Formula & Space group & System & Functional & Remark & Result & lab value \\
\hline
GaInZn$_{2}$As$_{2}$Te$_{2}$ & Pm & - & r2SCAN+rVV10 & - & heat of formation -0.44 eV per atom & - \\
chalcopyrite ZnSnAs2 & I-42d & - & hybrid DFT (HSE06) & - & magnetic moment per atom 0.00 μ_B/atom & - \\
Ru$_{4}$Zr$_{3}$ScTe$_{4}$ (110) surface & P$\bar{4}$3m & - & DFT (r2SCAN) & - & CH$_{4}$ adsorption energy ΔE$_{ads}$ in the molecular state from r2SCAN -0.25 eV & - \\
ZrHfCS & P$\bar{3}$m1 & - & DFT (r2SCAN) & - & cell volume per atom 15.2 Å^3/atom & - \\
MgBi$_{4}$S$_{7}$ & C2/m & - & HSE06 with spin-orbit coupling & - & difference between the direct and fundamental band gaps (HSE06+SOC) 0.00 eV; decrease in the HSE06 bandgap on including SOC 0.81 eV & - \\
Cs8K4La4H3F21 & P-1 & (1-10) surface & DFT (r2SCAN) & - & specific surface energy 0.25 J m-2 & - \\
AlZn$_{2}$Ru$_{16}$Li & C2/m & - & DFT (r2SCAN) & - & heat of formation -0.04 eV per atom & - \\
NbTaLi$_{2}$O$_{6}$ & R3 & - & DFT (r2SCAN) & - & calculated bandgap 4.07 eV & - \\
YCa$_{2}$NaO$_{4}$ & I$\bar{4}$2m & - & DFT (r2SCAN) & - & volumetric mass density 3.87 g/cm3; decomposition energy ΔE$_{d}$ (compound minus competing phases) 14 meV atom⁻¹; atomisation energy per atom 5.71 eV per atom & - \\
RbBO2 & R-3c & - & DFT (r2SCAN) & - & heat of formation -2.44 eV per atom & formation enthalpy -971 kJ/mol (298 K) \\
Ba7CaAl12GeO24 & R3m & - & DFT (r2SCAN) & - & cell volume per atom 19.7 Å^3/atom & - \\
Lu7Pt16Cu8Be & Imm2 & - & DFT (r2SCAN) & - & volumetric mass density 16.09 g/cm3; decomposition energy ΔE$_{d}$ (compound minus competing phases) 55 meV atom⁻¹; atomisation energy per atom 5.72 eV per atom; electronic DOS g(E$_{F}$) 0.16 per eV per atom & - \\
Zr$_{4}$Sb$_{2}$O (101) surface & I4/mmm & - & DFT (r2SCAN) & - & specific surface energy 0.88 J m-2 & - \\
PaNa$_{2}$Br$_{6}$ & Pnnm & - & r2SCAN+rVV10 & - & bulk modulus B$_{0}$ 18 GPa & - \\
ordered Zr$_{0.125}$Ti$_{0.875}$O$_{2}$ (011) surface & C2/m & on: cation & DFT (r2SCAN) & - & adsorption energy E$_{ads}$ of H$_{2}$O on a surface metal or metalloid cation -0.93 eV; adsorption energy E$_{ads}$ of NH$_{3}$ on a surface metal or metalloid cation -1.18 eV; E$_{ads}$(H$_{2}$O) − E$_{ads}$(NH$_{3}$) on a metal or metalloid ion 0.25 eV & - \\
IrAlO$_{3}$ (0001) surface & P6$_{3}$/mmc & - & DFT (r2SCAN) & - & specific surface energy 2.00 J m-2 & - \\
Pt$_{3}$BaO$_{6}$ & Cmmm & - & DFT (r2SCAN) & - & volumetric mass density 10.52 g/cm3; decomposition energy ΔE$_{d}$ (compound minus competing phases) 117 meV atom⁻¹; atomisation energy per atom 4.68 eV per atom & - \\
Ni$_{2}$Sr$_{2}$GeP & Cmc2$_{1}$ & - & DFT (r2SCAN) & the magnetic order is undecided & largest atomic magnetic moment 0.20 μB; volume magnetization μ$_{0M}$ 0.00 T; unsigned degree of spin polarisation at E$_{F}$ 0.00 %; energy by which FM order is favored over the best competing order -4 meV per magnetic atom & - \\
Li2TaAl & F-43m & - & DFT (r2SCAN) & - & volumetric mass density 5.85 g/cm3; decomposition energy ΔE$_{d}$ (compound minus competing phases) 529 meV atom⁻¹; atomisation energy per atom 3.32 eV per atom; electronic DOS g(E$_{F}$) 0.37 per eV per atom & - \\
CuRbTe & P4/nmm & - & hybrid DFT (HSE06) & - & calculated bandgap 1.55 eV & - \\
IrRhSe$_{3}$ & Pna2$_{1}$ & - & DFT (r2SCAN) & - & heat of formation -0.43 eV per atom & - \\
Mo$_{4}$Na$_{2}$O$_{13}$ (01$\bar{1}$) surface & P$\bar{1}$ & - & DFT (r2SCAN) & perhaps lowered by a distortion & specific surface energy 0.41 J m-2 & - \\
Al2Nb3SeI13 & P1 & - & r2SCAN+rVV10 & - & shear modulus of elasticity 7 GPa; E 17 GPa & - \\
SnFeNb & F$\bar{4}$3m & - & DFT (r2SCAN) & - & shear modulus of elasticity 74 GPa; E 186 GPa & - \\